First-principles data

1. MgZn2As2 in P-3m1, no. 164: DFT-HSE06 theoretical band gap 0.70 eV
2. RbNbO3 in P4mm, no. 99: r2SCAN+rVV10 density 5.53 g/cm³, energy above competing phases -54 meV/atom, cohesive energy 5.97 eV/atom
3. TiReC2 in P6_3/mmc, no. 194: DFT-PBEsol density 10.96 g/cm³, energy above competing phases 175 meV/atom, states at Fermi level 0.66 per eV per atom
4. (152) Mg2CdGa2Sb2Se3 surface in Imm2, no. 44: DFT-r2SCAN surface energy 0.49 J/m²
5. Lu2O2Se in P-3m1: r2SCAN+rVV10 bulk modulus 132 GPa
6. epsilon1-Cu3Ge in Pmmn: r2SCAN, from the Fermi surface mean plasma frequency 6.90 eV
7. (201) CoZn surface in P4/mmm, no. 123: DFT-r2SCAN surface energy 1.81 J/m²
8. LiBa2AlS4 in P2_1/m, no. 11: time-dependent r2SCAN main peak of electron energy loss by TDDFT 23.0 eV
9. LiAg2SbSeS3 in Pmn2_1, no. 31: DFT-HSE06 theoretical least direct gap 1.50 eV
10. Ru2ZrSb in I4/mmm: r2SCAN, with independent particles film's extinction coefficient k at 365 nm 3.15, film's refractive index n at 365 nm 3.59
11. Be6PN3 in Ia-3, no. 206: DFT-r2SCAN density 2.43 g/cm³, energy above competing phases 277 meV/atom, cohesive energy 4.77 eV/atom
12. CaGaC3 in P6/mmm: DFT-r2SCAN net magnetic moment 0.00 μB per atom